formula & symmetry & functional & vL (polycrystal) [km s⁻¹] & speed of sound (shear waves, polycrystal) [km s⁻¹] & Debye temperature from elastic constants [K] \\
\hline
cubic MgAgIn & F-43m & PET-OMAD-S (machine-learned potential) & 3.477 & 1.488 & 177.2 \\
NaBi2 & Fd-3m & MACE-MPA-0 (machine-learned potential) & 2.368 & 0.999 & 103.7 \\
NbW & Fd-3m & PET-OMAD-S (machine-learned potential) & 4.695 & 2.193 & 288.8 \\
Y4InGa3Se2 & Pm & DFT (PBEsol) & 4.759 & 2.795 & 327.7 \\